crystal & symmetry & system & method & remark & energy of formation [eV] \\
\hline
Hf3Zr3VBi2 & P31m & neutral vanadium self-interstitial, 27-atom cell, from the pure elements & r2SCAN+D3(BJ)-ATM+SOC & doubtful: it includes the strain energy of another functional's geometry & 2.66 \\